| Compound | System | Functional | Remark | Result |
|---|---|---|---|---|
| Hf0.5Zr0.5O2 (polar orthorhombic, No. 29) doped with Ba and Ta on 3.12% and 6.25% of the cation sites respectively | mechanically free, single SQS configuration Zr15Hf14Ta2BaO64, uniform polarization flip, spacer layers turn polar and polar layers turn into spacers | r2SCAN+rVV10 | not checked against measurements | switching barrier Eb 54.9 meV per formula unit; energy of the switched state relative to the initial state, with the dopant sites unchanged 0.3 meV per formula unit; Ps along c (ΔP/2) 53.8 μC cm⁻² |
| Hf0.5Zr0.5O2 (polar orthorhombic, No. 29) doped with Ca and Ta on 6.25% and 12.5% of the cation sites respectively | zero external stress, single Hf13Zr13Ta4Ca2O64 SQS cell, concerted ferroelectric switching via tetragonal geometry | PBEsol | not checked against measurements; the tetragonal structure is distorted | switching barrier Eb 51.1 meV per formula unit; energy of the switched state relative to the initial state, with the dopant sites unchanged -13.3 meV per formula unit; Ps along c (ΔP/2) 53.5 μC cm⁻² |
| Hf0.5Zr0.5O2 (polar orthorhombic, No. 29) doped with La and Ta on 6.25% and 6.25% of the cation sites respectively | (001) film, 0% biaxial strain, one Hf14Zr14La2Ta2O64 SQS, lowest-barrier unconstrained switching path found, 32 f.u. | LDA | not checked against measurements; its saddle is one of uniform reversal | switching barrier Eb 25.6 meV per formula unit |
| FE-phase HfO2 (Pca21) with [La] = 12.5% of cation sites, compensating [V_O] = 3.12% of O sites and the dopants filling consecutive cation c-planes one by one | σ = 0, Hf28La4O62 cell, uniform +P → tetragonal → −P switching | r2SCAN | not checked against measurements; the polar phase is strongly distorted; the tetragonal structure is no minimum here, so the path may pass by others | switching barrier Eb 107.2 meV per formula unit; energy of the switched state relative to the initial state, with the dopant sites unchanged 92.6 meV per formula unit; Ps along c (ΔP/2) 38.8 μC cm⁻² |